## BaTe3O7 [P21/c]
AMSET without the carriers' screening of phonons (r²SCAN's bands fitted to HSE06's, with spin-orbit coupling) results
AMSET-calculated electron mobility μe at 900 K: 0.0 cm²/(V s)
maximum n-type power factor at 900 K (AMSET): 1.0 μW/(cm K²)
Seebeck coefficient calculated with AMSET at 900 K and an electron concentration of 10¹⁹ cm⁻³: -536 μV/K
maximum n-type thermoelectric figure of merit at 900 K for an assumed κL: 0.09
AMSET electron mobility along the second-best axis at 900 K: 0.0 cm²/(V s)
polar optical phonon scattering rate of electrons in the pure crystal at 900 K: 1298.6 per ps